DFT results

DFT (r2SCAN) gives Ag2BiNbO6 in R3, rhombohedral a formation enthalpy of -1.33 eV/atom. DFT (r2SCAN) predicts that NaSrBO3 in P2_1/c, monoclinic has a V/N of 12.1 Å3/atom. r2SCAN+U+rVV10 predicts that KMnO2 in Pmmn, orthorhombic has a mass per unit volume of 4.04 g/cm^3 and an energy relative to competing phases of 6 meV per atom. r2SCAN+rVV10 gives Mn3Se2S in Cmcm, orthorhombic a theoretical smallest direct gap of 1.54 eV. DFT (r2SCAN) gives Hf2TiNi9 in R-3m a V/N of 12.2 Å3/atom. r2SCAN+rVV10 predicts that PaBiSb in P4/nmm has a formation enthalpy of -0.46 eV/atom. r2SCAN+rVV10 predicts that Cs2AgTaS4 in Fddd, orthorhombic has a theoretical E_gap of 2.84 eV. DFT (r2SCAN) predicts that Zr5NbSn2 in P-4m2, tetragonal (remark: the magnetic order is undecided) has a magnetic moment per atom of 0.26 μB per atom.